Computed values

crystal, symmetry, case, functional, result
PmIrSi2, "Cmcm, No. 63", -, r2SCAN meta-GGA, rigidity modulus 52 GPa; Young's modulus 138 GPa
Zr6NiAl2, P-62m, "(0001) surface, no spin", r2SCAN meta-GGA, E_surf 1.88 J/m^2